{"formula": "Hf1 O2", "sg": "Pca2_1, orthorhombic", "case": "tungsten atom occupying a hafnium lattice site, N↑ − N↓ equivalent to 3 μB at q = -1 and 2 μB at q = -2", "xc": "HISS + one-dimensional multiphonon theory with HSE06 coupling", "remark": "one charge is never the lowest (negative U); from an extrapolated curve; such values missed their lab check badly, and real capture can be far faster", "direct NMP electron capture cross section, 300 K, charge state -1 [cm²]": 2.6e-17}
{"formula": "wurtzite AlN", "sg": "P63mc", "case": "Sb on N's site, net spin 3 μB at charge +3 and 2 μB at charge +2", "xc": "HISS + one-dimensional multiphonon theory with HSE06 coupling", "remark": "the spin is unsure; other routes probably dominate; the repulsion is overstated; such values missed their lab check badly, and real capture can be far faster", "hole capture cross-section σ_p at 300 K via direct multiphonon emission, defect charge q = +2 before capture [cm²]": 3.8e-23}